Task: estimate the r²SCAN result for Mg substituting for Sn in SnTi₂ [P6₃/mmc, hexagonal] (on 1 of 12 sublattice sites).
Answer: unit-cell parameter a 4.725 Å, lattice parameter c 5.633 Å, mean distance between the dopant and its 11 nearest neighbours 2.940 Å and per-atom volume change ΔV/V0 0.051 %